Relaxed structures from a DFT study of interstitial H at the threading edge (a-type) dislocation in GaN (P63mc)

They can include metastable forms and reference structures, such as a clean host or a free molecule. Learned potentials proposed many of the starting structures, and made any amorphous part.

The defect in the dipole's cell (Ga340HN340, charge -2, net moment 1 μB), relaxed in r2SCAN:
681
Lattice="27.1075 0 -0.0001 1.6682 27.6389 -0.0003 0 0 10.3674" pbc="T T T"
N 18.039 8.449 1.944
N 21.16 8.388 1.944
N 24.29 8.414 1.944
N 27.401 8.53 1.944
N 14.951 8.589 1.943
N 3.334 8.743 1.937
N 11.935 8.8 1.933
N 6.161 9.15 1.89
N 9.118 9.188 1.885
N 19.648 11.212 1.933
N 22.705 11.181 1.933
N 16.618 11.348 1.935
N 25.756 11.266 1.935
N 1.655 11.463 1.935
N 13.625 11.544 1.934
N 4.588 11.775 1.923
N 10.693 11.821 1.92
N 7.636 11.919 1.917
N 21.187 13.968 1.917
N 24.212 13.998 1.922
N 18.185 14.106 1.924
N 27.206 14.186 1.929
N 15.201 14.304 1.93
N 3.062 14.46 1.932
N 12.226 14.522 1.93
N 6.101 14.622 1.931
N 9.181 14.64 1.93
N 22.702 16.71 1.893
N 19.729 16.845 1.903
N 25.677 16.885 1.915
N 16.761 17.061 1.919
N 1.528 17.172 1.932
N 4.563 17.343 1.936
N 13.769 17.255 1.931
N 7.643 17.41 1.937
N 10.725 17.379 1.936
N 24.131 19.53 1.867
N 21.309 19.623 1.901
N 18.376 19.803 1.892
N 27.033 19.88 1.925
N 15.377 19.986 1.927
N 2.974 20.056 1.936
N 12.308 20.113 1.938
N 6.076 20.151 1.941
N 9.198 20.17 1.942
N 20.439 22.405 1.91
N 25.041 22.487 1.921
N 17.237 22.639 1.928
N 28.282 22.7 1.939
N 4.397 22.837 1.947
N 14.032 22.799 1.943
N 7.615 22.905 1.949
N 10.826 22.892 1.948
N 19.444 0.123 1.964
N 22.792 0.133 1.963
N 16.053 0.292 1.963
N 26.215 0.323 1.959
N 2.518 0.518 1.96
N 12.65 0.51 1.961
N 5.911 0.687 1.966
N 9.266 0.688 1.966
N 17.822 2.912 1.96
N 21.126 2.86 1.958
N 24.442 2.908 1.959
N 0.716 3.063 1.96
N 14.464 3.067 1.961
N 4.136 3.262 1.965
N 11.055 3.279 1.965
N 7.598 3.463 1.979
N 19.519 5.624 1.954
N 22.764 5.614 1.954
N 16.262 5.712 1.956
N 26.035 5.685 1.956
N 2.258 5.844 1.96
N 12.95 5.88 1.96
N 5.68 6.114 1.972
N 9.534 6.157 1.971
N 22.786 24.941 1.972
N 19.291 25.146 1.96
N 26.301 25.22 1.957
N 2.596 25.428 1.954
N 15.879 25.393 1.953
N 5.939 25.578 1.956
N 9.243 25.628 1.957
N 12.543 25.563 1.956
H 21.065 21.633 2.194
Ga 22.64 18.525 2.537
Ga 19.823 18.708 2.531
Ga 18.761 21.591 2.548
Ga 19.464 1.977 2.587
Ga 22.784 1.988 2.586
Ga 16.112 2.128 2.589
Ga 26.162 2.155 2.589
Ga 2.463 2.35 2.593
Ga 12.72 2.344 2.592
Ga 5.896 2.539 2.596
Ga 9.3 2.541 2.596
Ga 21.137 4.705 2.587
Ga 17.871 4.756 2.587
Ga 24.41 4.752 2.587
Ga 0.627 4.894 2.59
Ga 14.567 4.903 2.588
Ga 4.022 5.091 2.596
Ga 11.182 5.112 2.594
Ga 7.593 5.32 2.634
Ga 19.58 7.469 2.588
Ga 22.731 7.458 2.588
Ga 25.883 7.525 2.59
Ga 16.447 7.554 2.589
Ga 1.899 7.665 2.592
Ga 13.353 7.702 2.59
Ga 4.931 7.874 2.594
Ga 10.347 7.912 2.591
Ga 21.168 10.23 2.585
Ga 18.095 10.294 2.586
Ga 24.252 10.254 2.587
Ga 15.06 10.436 2.587
Ga 27.317 10.37 2.589
Ga 3.224 10.581 2.588
Ga 12.065 10.64 2.585
Ga 6.145 10.942 2.588
Ga 9.145 10.972 2.586
Ga 22.703 13.016 2.579
Ga 19.653 13.051 2.578
Ga 25.752 13.1 2.583
Ga 16.642 13.195 2.581
Ga 1.654 13.302 2.586
Ga 13.653 13.391 2.583
Ga 4.62 13.588 2.589
Ga 10.679 13.631 2.588
Ga 7.646 13.717 2.589
Ga 21.18 15.799 2.563
Ga 24.216 15.822 2.573
Ga 18.2 15.953 2.569
Ga 27.223 16.017 2.582
Ga 15.219 16.152 2.578
Ga 3.086 16.288 2.587
Ga 12.222 16.35 2.586
Ga 6.118 16.44 2.59
Ga 9.18 16.459 2.589
Ga 25.659 18.693 2.575
Ga 16.844 18.906 2.566
Ga 1.494 19.007 2.583
Ga 13.819 19.091 2.581
Ga 4.546 19.171 2.588
Ga 7.643 19.237 2.588
Ga 10.745 19.208 2.587
Ga 26.759 21.693 2.577
Ga 15.6 21.809 2.571
Ga 2.822 21.88 2.582
Ga 12.412 21.943 2.582
Ga 6.023 21.981 2.585
Ga 9.22 22.002 2.585
Ga 20.936 24.139 2.592
Ga 24.626 24.271 2.586
Ga 17.517 24.435 2.578
Ga 28.057 24.512 2.582
Ga 14.175 24.623 2.581
Ga 4.301 24.665 2.584
Ga 7.602 24.739 2.586
Ga 10.881 24.725 2.585
Ga 22.776 26.831 2.583
Ga 19.377 26.977 2.584
Ga 26.212 27.048 2.585
Ga 15.974 27.215 2.587
Ga 2.522 27.254 2.587
Ga 5.913 27.415 2.588
Ga 12.595 27.399 2.588
Ga 9.258 27.47 2.589
Ga 7.651 8.437 2.716
Ga 23.866 21.19 2.669
N 21.139 4.72 4.546
N 17.873 4.772 4.547
N 24.412 4.771 4.546
N 0.625 4.919 4.548
N 14.572 4.923 4.548
N 16.455 7.547 4.535
N 19.583 7.465 4.536
N 22.732 7.456 4.536
N 25.879 7.523 4.535
N 1.884 7.658 4.531
N 13.373 7.689 4.53
N 4.901 7.851 4.522
N 10.384 7.884 4.519
N 7.656 8.147 4.51
N 21.168 10.213 4.528
N 24.259 10.239 4.529
N 18.089 10.273 4.528
N 15.052 10.412 4.529
N 27.326 10.353 4.53
N 3.237 10.561 4.527
N 12.055 10.617 4.525
N 6.163 10.898 4.506
N 9.132 10.931 4.502
N 19.643 13.02 4.517
N 22.71 12.991 4.517
N 25.769 13.079 4.522
N 16.624 13.163 4.522
N 1.676 13.279 4.526
N 13.633 13.363 4.525
N 4.639 13.561 4.521
N 10.663 13.605 4.519
N 7.648 13.694 4.516
N 21.177 15.757 4.496
N 24.233 15.798 4.505
N 18.174 15.909 4.507
N 27.242 15.998 4.519
N 15.196 16.12 4.52
N 3.104 16.266 4.525
N 12.204 16.327 4.525
N 6.125 16.423 4.526
N 9.174 16.441 4.526
N 22.674 18.486 4.459
N 19.754 18.624 4.464
N 25.654 18.693 4.502
N 16.814 18.873 4.507
N 1.499 18.99 4.525
N 13.803 19.072 4.526
N 4.55 19.159 4.532
N 7.641 19.228 4.533
N 10.736 19.196 4.532
N 23.665 21.314 4.488
N 18.76 21.586 4.498
N 26.738 21.7 4.532
N 15.594 21.808 4.529
N 2.822 21.883 4.538
N 12.406 21.943 4.538
N 6.022 21.984 4.54
N 9.217 22.004 4.54
N 17.523 24.469 4.544
N 28.058 24.537 4.546
N 14.172 24.644 4.545
N 4.302 24.685 4.547
N 10.878 24.741 4.547
N 7.602 24.755 4.547
N 19.463 2.008 4.553
N 22.791 2.018 4.552
N 16.11 2.16 4.552
N 26.167 2.191 4.55
N 2.466 2.385 4.555
N 12.716 2.377 4.556
N 5.897 2.563 4.565
N 9.297 2.565 4.565
N 4.02 5.12 4.558
N 11.185 5.138 4.558
N 7.595 5.331 4.591
N 20.987 24.156 4.555
N 24.634 24.319 4.55
N 22.783 26.872 4.559
N 19.38 27.013 4.552
N 26.22 27.092 4.55
N 2.526 27.29 4.55
N 15.97 27.252 4.551
N 5.916 27.443 4.554
N 12.59 27.427 4.554
N 9.256 27.492 4.555
Ga 24.057 19.572 5.142
Ga 19.438 0.141 5.177
Ga 22.788 0.156 5.177
Ga 16.06 0.31 5.181
Ga 26.211 0.354 5.18
Ga 2.517 0.548 5.181
Ga 12.658 0.532 5.181
Ga 5.913 0.705 5.181
Ga 9.272 0.703 5.181
Ga 17.821 2.928 5.178
Ga 21.124 2.874 5.177
Ga 24.441 2.93 5.177
Ga 0.713 3.093 5.179
Ga 14.469 3.089 5.178
Ga 4.135 3.294 5.18
Ga 11.06 3.307 5.179
Ga 7.601 3.47 5.182
Ga 19.521 5.631 5.176
Ga 22.762 5.623 5.176
Ga 16.268 5.72 5.174
Ga 26.029 5.698 5.176
Ga 2.25 5.858 5.173
Ga 12.961 5.888 5.17
Ga 5.682 6.139 5.17
Ga 9.534 6.186 5.168
Ga 18.042 8.444 5.177
Ga 21.159 8.387 5.177
Ga 24.287 8.412 5.178
Ga 27.395 8.522 5.18
Ga 14.96 8.575 5.178
Ga 3.327 8.726 5.181
Ga 11.948 8.779 5.177
Ga 6.196 9.096 5.161
Ga 9.094 9.134 5.157
Ga 19.644 11.205 5.175
Ga 22.705 11.177 5.176
Ga 16.615 11.335 5.175
Ga 25.759 11.258 5.178
Ga 1.663 11.448 5.178
Ga 13.622 11.525 5.175
Ga 4.609 11.749 5.175
Ga 10.679 11.795 5.174
Ga 7.64 11.897 5.173
Ga 21.182 13.966 5.168
Ga 24.211 13.997 5.172
Ga 18.179 14.096 5.169
Ga 27.213 14.175 5.175
Ga 15.195 14.286 5.172
Ga 3.077 14.441 5.178
Ga 12.217 14.503 5.176
Ga 6.11 14.608 5.179
Ga 9.179 14.627 5.178
Ga 22.683 16.728 5.163
Ga 19.73 16.84 5.16
Ga 25.665 16.886 5.167
Ga 16.766 17.045 5.165
Ga 1.53 17.156 5.176
Ga 13.77 17.238 5.175
Ga 4.568 17.33 5.18
Ga 7.645 17.4 5.181
Ga 10.725 17.367 5.18
Ga 21.265 19.57 5.201
Ga 18.409 19.773 5.155
Ga 27.003 19.866 5.17
Ga 2.961 20.046 5.179
Ga 15.396 19.971 5.171
Ga 6.073 20.147 5.181
Ga 12.318 20.104 5.179
Ga 9.201 20.166 5.181
Ga 20.529 22.273 5.238
Ga 24.979 22.48 5.15
Ga 17.281 22.627 5.177
Ga 28.258 22.702 5.171
Ga 4.389 22.844 5.178
Ga 14.055 22.798 5.175
Ga 7.616 22.911 5.179
Ga 10.836 22.895 5.178
Ga 22.768 24.968 5.184
Ga 19.312 25.145 5.196
Ga 26.286 25.251 5.178
Ga 15.9 25.405 5.179
Ga 2.587 25.453 5.178
Ga 5.938 25.596 5.179
Ga 9.248 25.641 5.18
Ga 12.554 25.574 5.178
N 19.444 0.133 7.148
N 22.793 0.137 7.148
N 16.044 0.31 7.146
N 26.216 0.323 7.143
N 2.518 0.518 7.144
N 12.649 0.512 7.145
N 5.911 0.687 7.149
N 9.265 0.688 7.15
N 17.821 2.916 7.144
N 21.127 2.863 7.142
N 24.443 2.91 7.143
N 0.716 3.063 7.143
N 14.461 3.074 7.144
N 4.136 3.262 7.148
N 11.054 3.28 7.149
N 19.52 5.626 7.137
N 22.764 5.616 7.137
N 16.261 5.714 7.14
N 26.035 5.686 7.14
N 2.258 5.844 7.144
N 12.948 5.882 7.144
N 18.039 8.449 7.127
N 21.16 8.389 7.127
N 24.29 8.414 7.128
N 27.402 8.53 7.127
N 14.95 8.589 7.126
N 3.334 8.743 7.121
N 11.934 8.8 7.117
N 6.161 9.15 7.074
N 9.118 9.188 7.069
N 19.647 11.211 7.117
N 22.706 11.181 7.117
N 16.617 11.347 7.119
N 25.756 11.265 7.119
N 1.655 11.464 7.119
N 13.625 11.545 7.118
N 4.588 11.775 7.106
N 10.692 11.821 7.104
N 7.636 11.919 7.101
N 21.186 13.966 7.101
N 24.214 13.995 7.106
N 18.182 14.101 7.107
N 27.205 14.188 7.113
N 15.201 14.304 7.114
N 3.061 14.46 7.115
N 12.226 14.522 7.114
N 6.1 14.622 7.114
N 9.181 14.641 7.114
N 22.706 16.702 7.082
N 19.722 16.833 7.088
N 25.673 16.891 7.098
N 16.76 17.062 7.104
N 1.527 17.174 7.115
N 4.563 17.343 7.12
N 13.768 17.255 7.115
N 7.642 17.41 7.121
N 10.724 17.379 7.12
N 24.115 19.545 7.052
N 21.293 19.551 7.056
N 18.38 19.806 7.081
N 27.028 19.882 7.109
N 15.375 19.986 7.11
N 2.971 20.056 7.12
N 12.307 20.113 7.122
N 6.075 20.151 7.125
N 9.197 20.17 7.125
N 20.405 22.467 7.087
N 25.024 22.489 7.099
N 17.239 22.632 7.116
N 28.274 22.698 7.122
N 4.394 22.836 7.13
N 14.032 22.798 7.126
N 7.614 22.905 7.133
N 10.825 22.892 7.131
N 26.302 25.221 7.141
N 2.595 25.427 7.138
N 15.877 25.395 7.138
N 5.938 25.577 7.14
N 9.242 25.627 7.141
N 12.542 25.563 7.139
N 7.598 3.463 7.163
N 5.68 6.114 7.156
N 9.533 6.158 7.155
N 22.793 24.954 7.158
N 19.267 25.196 7.153
Ga 21.178 15.796 7.75
Ga 22.646 18.517 7.741
Ga 19.806 18.696 7.744
Ga 18.835 21.603 7.737
Ga 19.465 1.983 7.771
Ga 22.784 1.99 7.77
Ga 16.107 2.138 7.773
Ga 26.162 2.155 7.773
Ga 2.463 2.35 7.776
Ga 12.719 2.345 7.776
Ga 5.896 2.539 7.78
Ga 9.3 2.542 7.779
Ga 21.137 4.707 7.771
Ga 17.871 4.758 7.771
Ga 24.411 4.752 7.771
Ga 0.627 4.894 7.774
Ga 14.565 4.906 7.772
Ga 4.022 5.091 7.78
Ga 11.181 5.113 7.778
Ga 7.593 5.321 7.817
Ga 19.581 7.47 7.772
Ga 22.732 7.459 7.772
Ga 25.883 7.526 7.773
Ga 16.447 7.555 7.773
Ga 1.899 7.665 7.776
Ga 13.352 7.704 7.774
Ga 4.931 7.874 7.778
Ga 10.346 7.912 7.774
Ga 21.168 10.23 7.769
Ga 18.095 10.293 7.77
Ga 24.252 10.254 7.771
Ga 15.059 10.435 7.771
Ga 27.317 10.37 7.773
Ga 3.224 10.582 7.772
Ga 12.064 10.641 7.769
Ga 6.145 10.942 7.772
Ga 9.145 10.973 7.77
Ga 19.652 13.05 7.762
Ga 22.703 13.015 7.763
Ga 25.753 13.099 7.768
Ga 16.64 13.193 7.765
Ga 1.653 13.303 7.769
Ga 13.652 13.391 7.767
Ga 4.619 13.588 7.773
Ga 10.678 13.632 7.771
Ga 7.646 13.717 7.772
Ga 24.219 15.818 7.761
Ga 18.194 15.947 7.757
Ga 27.22 16.021 7.765
Ga 15.218 16.153 7.762
Ga 3.085 16.289 7.771
Ga 12.222 16.35 7.769
Ga 6.117 16.44 7.773
Ga 9.179 16.459 7.773
Ga 25.647 18.704 7.759
Ga 16.845 18.912 7.752
Ga 1.489 19.009 7.768
Ga 13.819 19.092 7.765
Ga 4.544 19.171 7.771
Ga 7.642 19.237 7.772
Ga 10.744 19.208 7.77
Ga 23.813 21.213 7.849
Ga 26.742 21.695 7.761
Ga 15.607 21.81 7.756
Ga 2.818 21.88 7.764
Ga 12.412 21.943 7.764
Ga 6.021 21.981 7.768
Ga 9.219 22.002 7.768
Ga 20.925 24.118 7.777
Ga 24.621 24.274 7.77
Ga 17.524 24.432 7.757
Ga 28.056 24.511 7.765
Ga 14.176 24.622 7.764
Ga 4.3 24.664 7.768
Ga 7.602 24.739 7.769
Ga 10.881 24.725 7.768
Ga 22.774 26.834 7.768
Ga 19.369 27.001 7.776
Ga 26.211 27.049 7.768
Ga 15.974 27.217 7.77
Ga 2.522 27.253 7.771
Ga 5.913 27.415 7.772
Ga 12.595 27.4 7.771
Ga 9.257 27.47 7.772
Ga 7.651 8.437 7.899
N 19.463 2.006 9.738
N 22.79 2.017 9.737
N 16.11 2.159 9.738
N 26.168 2.192 9.734
N 2.466 2.386 9.738
N 12.716 2.378 9.74
N 5.897 2.564 9.749
N 9.296 2.566 9.749
N 21.139 4.72 9.73
N 17.873 4.772 9.731
N 24.412 4.77 9.73
N 0.625 4.92 9.732
N 14.572 4.922 9.733
N 4.02 5.12 9.742
N 11.185 5.138 9.742
N 16.455 7.547 9.718
N 19.583 7.465 9.72
N 22.732 7.457 9.72
N 25.879 7.524 9.719
N 1.883 7.659 9.715
N 13.373 7.689 9.714
N 4.901 7.851 9.706
N 10.384 7.884 9.702
N 7.656 8.147 9.693
N 21.168 10.214 9.712
N 24.258 10.24 9.713
N 18.09 10.273 9.712
N 15.053 10.412 9.713
N 27.325 10.354 9.714
N 3.237 10.561 9.711
N 12.056 10.617 9.709
N 6.163 10.898 9.689
N 9.132 10.931 9.686
N 19.644 13.022 9.701
N 22.709 12.992 9.701
N 25.766 13.081 9.707
N 16.625 13.164 9.706
N 1.675 13.278 9.709
N 13.633 13.362 9.709
N 4.639 13.561 9.704
N 10.663 13.605 9.703
N 7.648 13.694 9.7
N 21.177 15.761 9.68
N 24.225 15.806 9.692
N 18.177 15.911 9.694
N 27.242 15.996 9.702
N 15.196 16.119 9.704
N 3.104 16.265 9.709
N 12.204 16.326 9.709
N 6.125 16.422 9.71
N 9.174 16.441 9.71
N 22.649 18.52 9.659
N 19.769 18.638 9.668
N 25.66 18.687 9.683
N 16.809 18.873 9.691
N 1.502 18.989 9.709
N 13.8 19.071 9.71
N 4.551 19.159 9.715
N 7.641 19.227 9.717
N 10.735 19.196 9.715
N 23.742 21.309 9.67
N 18.705 21.602 9.682
N 26.764 21.702 9.715
N 15.57 21.81 9.714
N 2.831 21.883 9.721
N 12.398 21.944 9.721
N 6.024 21.984 9.724
N 9.215 22.004 9.724
N 20.979 24.131 9.748
N 24.639 24.32 9.737
N 17.515 24.476 9.727
N 28.062 24.54 9.73
N 14.169 24.647 9.729
N 4.303 24.686 9.731
N 10.876 24.742 9.73
N 7.602 24.755 9.731
N 22.781 26.866 9.745
N 19.38 27.011 9.745
N 26.221 27.094 9.733
N 2.527 27.292 9.734
N 15.968 27.256 9.735
N 5.916 27.443 9.737
N 12.589 27.428 9.737
N 9.256 27.493 9.738
N 7.595 5.332 9.775
Ga 20.614 22.124 10.248
Ga 6.196 9.096 10.345
Ga 9.094 9.134 10.341
Ga 22.672 16.756 10.339
Ga 19.736 16.861 10.338
Ga 25.665 16.885 10.35
Ga 16.768 17.047 10.346
Ga 24.065 19.571 10.32
Ga 18.409 19.787 10.319
Ga 21.27 19.76 10.339
Ga 25.013 22.483 10.332
Ga 17.261 22.632 10.337
Ga 19.438 0.138 10.36
Ga 22.786 0.153 10.359
Ga 16.061 0.306 10.364
Ga 26.211 0.355 10.363
Ga 2.517 0.549 10.364
Ga 12.657 0.534 10.364
Ga 5.913 0.706 10.365
Ga 9.271 0.704 10.365
Ga 17.821 2.927 10.361
Ga 21.124 2.873 10.361
Ga 24.44 2.929 10.361
Ga 0.713 3.093 10.363
Ga 14.47 3.088 10.362
Ga 4.135 3.294 10.364
Ga 11.06 3.307 10.363
Ga 7.601 3.47 10.365
Ga 19.521 5.631 10.36
Ga 22.762 5.623 10.36
Ga 16.269 5.72 10.358
Ga 26.029 5.698 10.359
Ga 2.25 5.858 10.357
Ga 12.961 5.888 10.354
Ga 5.682 6.139 10.353
Ga 9.535 6.186 10.351
Ga 18.042 8.444 10.361
Ga 21.159 8.387 10.361
Ga 24.287 8.412 10.362
Ga 27.395 8.523 10.364
Ga 14.96 8.575 10.362
Ga 3.327 8.726 10.364
Ga 11.948 8.779 10.361
Ga 19.645 11.207 10.358
Ga 22.705 11.179 10.359
Ga 16.615 11.335 10.359
Ga 25.758 11.26 10.362
Ga 1.663 11.447 10.362
Ga 13.622 11.525 10.359
Ga 4.608 11.749 10.359
Ga 10.679 11.795 10.357
Ga 7.64 11.896 10.357
Ga 21.182 13.972 10.351
Ga 24.208 14.004 10.356
Ga 18.181 14.099 10.352
Ga 27.213 14.174 10.359
Ga 15.196 14.287 10.355
Ga 3.077 14.44 10.361
Ga 12.217 14.502 10.36
Ga 6.109 14.608 10.362
Ga 9.179 14.626 10.362
Ga 1.53 17.155 10.359
Ga 13.77 17.238 10.358
Ga 4.568 17.33 10.364
Ga 7.645 17.4 10.364
Ga 10.725 17.367 10.363
Ga 27.005 19.867 10.351
Ga 2.963 20.046 10.362
Ga 15.394 19.973 10.353
Ga 6.074 20.147 10.365
Ga 12.316 20.104 10.361
Ga 9.201 20.166 10.364
Ga 28.273 22.704 10.353
Ga 4.393 22.845 10.361
Ga 14.043 22.8 10.356
Ga 7.616 22.912 10.363
Ga 10.832 22.896 10.362
Ga 22.757 24.953 10.356
Ga 19.321 25.123 10.355
Ga 26.288 25.253 10.36
Ga 15.898 25.409 10.358
Ga 2.589 25.455 10.362
Ga 5.938 25.597 10.363
Ga 9.247 25.642 10.363
Ga 12.552 25.576 10.361
